First-principles data

PBEsol predicts that an arsenic atom occupying a germanium lattice site (4-fold site) in orthorhombic La₂Au₄GaGe₃ in No. 21 (1 in every 9 substituted) has a mean density of states in a window of roughly ±0.4 eV centred on EF of 0.363 states/eV per atom.
PBEsol predicts that Nb2MoW5 in Immm has a mean density of states in a window of roughly ±0.4 eV centred on EF of 0.433 states/eV per atom, an isotropic shear modulus μ (Hill approximation) of 126.9 GPa, an E_Hill of 330.9 GPa, a maximum zone-centre vibrational frequency of the computational cell of 265.3 cm⁻¹, a ΔH_mix relative to NbMo₃ (Immm) and NbW₃ (Immm) of 8.399 meV atom⁻¹ and a Poisson's ratio (Hill) of 0.304.
PBEsol predicts that a neutral aluminum-on-palladium antisite defect (12-fold site) in tetragonal Pd₃Al in No. 127 (cell size N_atoms = 32) has a mean density of states in a window of roughly ±0.4 eV centred on EF of 0.437 states/eV per atom.
rVV10 gives a neutral vacant sulfur site (site 2 of 4) in monoclinic TaW₂S₄Se₂ in No. 8 (cell size N_atoms = 27) a mean density of states in a window of roughly ±0.4 eV centred on EF of 0.374 states/eV per atom.
r²SCAN+D3(BJ) gives rhombohedral La₈Ge₃Se₅ in No. 166 a mean density of states in a window of roughly ±0.4 eV centred on EF of 0.285 states/eV per atom.
TM gives a cadmium atom occupying an aluminum lattice site (12-fold site) in tetragonal YCoAl₅ in No. 123 (1 in every 20 substituted) (remark: doubtful: the k-mesh, or the interpolation on it, may be too coarse) a mean density of states in a window of roughly ±0.4 eV centred on EF of 0.304 states/eV per atom.
r2SCAN predicts that a lead atom occupying a gallium lattice site in cubic Co₇Ga in No. 225 (1 in every 4 substituted) has a mean density of states in a window of roughly ±0.4 eV centred on EF of 0.772 states/eV per atom, a spin polarisation of the electronic states near the Fermi level of -61.85 %, a net spin magnetization integrated over the cell of 47.68 μB and a maximum local spin moment of 1.918 μB.
MS1 predicts that orthorhombic ordered NbAs₀.₁₂₅P₀.₈₇₅ in No. 38 has a mean density of states in a window of roughly ±0.4 eV centred on EF of 0.240 states/eV per atom.
LDA predicts that Mn substituting for Mg in MgTiFe4 in F-43m (1 in 4) (remark: doubtful) has a mean density of states in a window of roughly ±0.4 eV centred on EF of 0.986 states/eV per atom, a spin polarisation of the electronic states near the Fermi level of 0.84 %, a net spin magnetization integrated over the cell of 26.54 μB and a maximum local spin moment of 3.221 μB.
HISS gives a neutral C vacancy (next to 1 Nb and 5 Zr) in Zr3NbC4 in Cmmm (32-atom cell) a mean density of states in a window of roughly ±0.4 eV centred on EF of 0.174 states/eV per atom.
TASK gives a zinc atom occupying a boron lattice site (next to 3 N) in orthorhombic B₅N₄As in No. 44 (10% Zn-doped) a mean density of states in a window of roughly ±0.4 eV centred on EF of 0.020 states/eV per atom.
rev-vdW-DF2 gives tetragonal Pd₆CuBi in No. 123 a mean density of states in a window of roughly ±0.4 eV centred on EF of 0.925 states/eV per atom.
HSE12s predicts that a sulfur atom occupying a selenium lattice site in hexagonal Hf₄SnC₂Se in No. 187 (1 in every 4 substituted) has a mean density of states in a window of roughly ±0.4 eV centred on EF of 0.257 states/eV per atom.
AM05 gives a gallium atom occupying an aluminum lattice site in hexagonal Hf₂Ta₂AlC₃ in No. 194 (25% Ga-doped) a mean density of states in a window of roughly ±0.4 eV centred on EF of 0.262 states/eV per atom.
TM predicts that a neutral Li vacancy in layered LiMoO2 in R-3m (28-atom cell) (remark: doubtful: a reported test of magnetic order or of stability may not show what is said of it) has a mean density of states in a window of roughly ±0.4 eV centred on EF of 0.340 states/eV per atom.
optB86b-vdW gives monoclinic Fe₄CoPt₃ in No. 12 a mean density of states in a window of roughly ±0.4 eV centred on EF of 0.955 states/eV per atom, a spin polarisation of the electronic states near the Fermi level of -48.66 % and a maximum local spin moment of 2.847 μB.
WC predicts that monoclinic Pd₃Ag₈ in No. 12 has a mean density of states in a window of roughly ±0.4 eV centred on EF of 0.274 states/eV per atom.
r²SCAN+SOC gives a rhenium atom occupying an aluminum lattice site in rhombohedral Ti₃AlC in No. 166 (1 in every 7 substituted) a mean density of states in a window of roughly ±0.4 eV centred on EF of 0.563 states/eV per atom.
r²SCAN+SOC predicts that a neutral vacant zirconium site in cubic ZrAuCu₄ in No. 216 (cell size N_atoms = 24) has a mean density of states in a window of roughly ±0.4 eV centred on EF of 0.443 states/eV per atom.
LDA predicts that a neutral hydrogen interstitial defect in cubic Cu₇P in No. 225 (cell size N_atoms = 32) has a mean density of states in a window of roughly ±0.4 eV centred on EF of 0.278 states/eV per atom.
vdW-DF-cx predicts that a gold atom occupying a palladium lattice site (site 2 of 2) in monoclinic Pd₂NiAg₃Sn₂ in No. 6 (1 in every 8 substituted) has a mean density of states in a window of roughly ±0.4 eV centred on EF of 0.487 states/eV per atom.
HSE06 predicts that a tin atom occupying a phosphorus lattice site in hexagonal BaAuP in No. 194 (5.56% Sn-doped) has a mean density of states in a window of roughly ±0.4 eV centred on EF of 0.093 states/eV per atom.
PBEsol gives a silver atom occupying a ruthenium lattice site (site 5 of 5) in trigonal Ru₅Co in No. 164 (2.5% Ag-doped) a mean density of states in a window of roughly ±0.4 eV centred on EF of 0.958 states/eV per atom, a spin polarisation of the electronic states near the Fermi level of -3.96 % and a maximum local spin moment of 1.178 μB.
MS-PBEl gives a substitutional antimony dopant in Nb (niobium) (1 in every 54 substituted) a mean density of states in a window of roughly ±0.4 eV centred on EF of 1.306 states/eV per atom.
r²SCAN+D3(BJ)-ATM predicts that a neutral silver-on-aluminum antisite defect in tetragonal ordered Ag₃Ga₀.₅Al₀.₅ in No. 123 (cell size N_atoms = 32) has a mean density of states in a window of roughly ±0.4 eV centred on EF of 0.267 states/eV per atom.
PBEsol gives a neutral B interstitial in CsCl-type CaPd in Pm-3m (32-atom cell) a mean density of states in a window of roughly ±0.4 eV centred on EF of 0.412 states/eV per atom.
BEEF-vdW gives an indium atom occupying a tantalum lattice site in C15 TaV₂ (1 in every 8 substituted) a mean density of states in a window of roughly ±0.4 eV centred on EF of 1.141 states/eV per atom.
PBEsol gives a hydrogen atom occupying an oxygen lattice site (next to 2 Nb and 1 V) in tetragonal VNbO₄ in No. 113 (6.25% H-doped) a mean density of states in a window of roughly ±0.4 eV centred on EF of 0.389 states/eV per atom, a spin polarisation of the electronic states near the Fermi level of 53.65 %, a net spin magnetization integrated over the cell of 8.995 μB and a maximum local spin moment of 1.806 μB.
PBEsol gives tetragonal La₂IrAu₃Al₄ in No. 115 a mean density of states in a window of roughly ±0.4 eV centred on EF of 0.590 states/eV per atom.
r2SCAN gives a neutral vacant zirconium site (14-fold site) in hexagonal Zr₆NiGa₂ in No. 189 (cell size N_atoms = 27) a mean density of states in a window of roughly ±0.4 eV centred on EF of 1.002 states/eV per atom.
PBEsol gives tetragonal YRh₃P in No. 107 (remark: doubtful: the average over energy may be far from the value at the Fermi level itself, and can even change the other way) a mean density of states in a window of roughly ±0.4 eV centred on EF of 0.627 states/eV per atom.
optB88-vdW predicts that orthorhombic WTiMo₂Se₈ in No. 44 has a mean density of states in a window of roughly ±0.4 eV centred on EF of 0.333 states/eV per atom.